Simulation summary

[r2SCAN meta-GGA] RbO2H2F [P-421m]: bulk modulus = 24 GPa
[r2SCAN meta-GGA] CaMoB3 [P21/m]: bulk modulus = 175 GPa
[r2SCAN meta-GGA] MgHf2P3 [P-3m1]: bulk modulus = 112 GPa
[r2SCAN meta-GGA] BaIrPtGe2 [I-4m2]: bulk modulus = 78 GPa